compound, space group, system, theory, result, experiment
dihafnium nitride (Hf2N), I4_1/amd, at the lattice parameters of Ti2N, MS2, density of states within about 0.2 eV of the Fermi level 0.385 states/eV per atom, -
InNbRbTe4Tl, I222, -, LDA, calculated smallest direct gap 1.157 eV, -
FeNb2V3, R-3m, +1.5% isotropic strain within the (0001) plane, MS1, volume 14.6 Å³/atom, -
BeZn2, I4/mmm, -, HSE06, calculated band gap 0.00 eV, -
GaNi2Pd, P4/mmm, at the lattice parameters of PdNi2Al, MACE-MPA-0 (machine-learned potential), lowest optical phonon at the zone centre (negative if imaginary) 116.5 cm⁻¹, -
As4Ga3In, Amm2, -, B1WC, calculated band gap 0.89 eV, "In0.25Ga0.75As (alloy, F-43m): band gap = 1.18 eV (film, strained on GaAs, optical measurement)"
AlGa4InP4Sb2, P1, -, PET-OMAD-S (machine-learned potential), shear modulus (Hill average) 35.17 GPa; Young's modulus (Hill average) 89.40 GPa; highest zone-centre vibration of the computed cell 408.4 cm⁻¹; energy of mixing from InGa2P2Sb and AlGa2P2Sb in the Cm structure 1.917 meV/atom; Poisson's ratio (Hill average) 0.271; Vickers hardness (empirical estimate) 5.310 GPa, -
Al2B4CrMn3, Cm, -, LDA, magnetic moment 0.00 μB/atom, -